First-principles data

Task: estimate the transition-state theory on ωB97M-V//PBE0-D3(BJ) with Lindemann falloff result for the gas-phase reaction Cu(Me-amd) → CuH + CH3NC(CH3)NCH2 (Me-amd: N,N'-dimethylacetamidinate) (remark: this method missed its lab check on main-group rates; the saddle lies below the separated products).
Answer: log10 of the upper limit to the rate constant in s⁻¹ at 300 °C in 100 Pa of N2 3.0